GeAs2Te4 (space group #166)
functional: r2SCAN+rVV10
volume: 25.8 Å³ per atom

RbKLiAlF6 (space group F-43m)
functional: r2SCAN meta-GGA
bulk elastic modulus: 54 GPa

MnRb2Br5 (space group #123)
functional: r2SCAN meta-GGA
heat of formation: -1.51 eV/atom

olivine Fe2SiSe4
functional: r2SCAN+rVV10
density: 5.16 g/cm3
energy above the convex hull of competing phases: 54 meV per atom
atomization energy per atom: 4.02 eV/atom

Rh5Co2Nb (space group #123)
functional: r2SCAN meta-GGA
maximum local magnetic moment: 2.33 Bohr magnetons
magnetization: 0.00 T
magnitude of the spin polarization at the Fermi level: 0.0 %
min(E_non-FM) − E_FM: -32 meV per magnetic atom

IrLiGe (space group #129)
functional: DFT (PBEsol)
density: 9.18 g/cm3
DOS at the Fermi level: 0.27 per eV per atom

Ni2CaSiAs (space group #129)
functional: r2SCAN+rVV10
density: 5.60 g/cm3
energy above the convex hull of competing phases: 121 meV per atom
atomization energy per atom: 4.70 eV/atom
DOS at the Fermi level: 0.57 per eV per atom

NaBaP (space group P63/mmc)
functional: HSE06 hybrid DFT
theoretical electronic band gap: 1.29 eV